According to r2SCAN, a Si dangling bond (backed by two Si and one Ge, a model of the Pb1 centre) with added O near the interface of SiO<sub>2</sub>/Si<sub>0.75</sub>Ge<sub>0.25</sub>(001) interface with the Si<sub>0.75</sub>Ge<sub>0.25</sub> strained to Si (1.0 Å deep in Si<sub>0.75</sub>Ge<sub>0.25</sub>, measured from interface 1) (remark: one site in one model; one charge is only metastable; a lower structure may be missing; the passivant also bonds to other atoms; its rebonding leaves an atom further out short of a bond; its depth differs with its charge; the same calculation in HSE06 missed its lab check) has a (+1/0) charge transition level above the VBM of Si<sub>0.75</sub>Ge<sub>0.25</sub> of -0.22 eV.